Computed values

According to DFT-r2SCAN, La₂CP [P1, #1] has a plasma frequency of 1.07 eV, a square root of the mean-square Fermi velocity of 1.68 ×10⁵ m/s, a ρλ of 75.5 ×10⁻¹⁶ Ω m², a lowest Drude plasma frequency of 0.74 eV, a largest principal value of ω_p of 1.34 eV and a ρλ product along the best axis of 51.2 ×10⁻¹⁶ Ω m².
According to r²SCAN + SOC, Na₄InSbO₆ [C2, #5] has a valence-band spin splitting Δ_v of 9 meV and an energy separation of the spin-split conduction bands of 0.00 meV.
According to DFT-r2SCAN, Li2InIO6 [R3] has a m* of holes parallel to the (001) plane of 5.3 m_0 and a m*_h,∥c of 3.9 m_0.
At the DFT-r2SCAN level, MgNi4Ag [F-43m] shows a mean atomic volume of 12.7 Å³/atom.
According to DFT-r2SCAN, LaZrIn₂ [Pmmm, #47] has a PDOS(E_F) of lanthanum 5d orbitals per eV per atom of La of 0.61, a PDOS(E_F) of lanthanum 4f orbitals per eV per atom of La of 0.12, a PDOS(E_F) of zirconium 4d orbitals per eV per atom of Zr of 0.87, a PDOS(E_F) of indium 5s orbitals per eV per atom of In of 0.042 and a PDOS(E_F) of indium 5p orbitals per eV per atom of In of 0.27.
At the DFT-r2SCAN level, Sr3Mn2Cu2As4 [P-3m1] shows a magnitude of e²qQ/h at the Cu site of 55.2 MHz and a highest zero-field quadrupole resonance frequency of the Cu nuclei of 27.6 MHz.
At the DFT-r2SCAN level, Ag2BiAsS4 [Imma] shows a modulus of rigidity of 21.5 GPa, a modulus of elasticity of 58.9 GPa, a Poisson ratio (ν) of 0.37, a density ρ of 6.29 g/cc, a bulk modulus B of 73.5 GPa and an A_U of 0.14.
At the DFT-HSE06 level, C₁₃H₁₂BrN₃O₄ [Cc, #9] shows a theoretical electronic band gap of 3.66 eV.